First-principles data

Formula, Theory, net adsorbate charge (Bader partitioning of the electron density) [e], "ΔWF on adsorption, 0.93 nm² per adsorbate [eV]", Largest harmonic frequency of the adsorbed species [cm^-1]
CH3CHCHC adsorbed on Ru(10-11), rev-vdW-DF2, -0.60, -0.58, 3019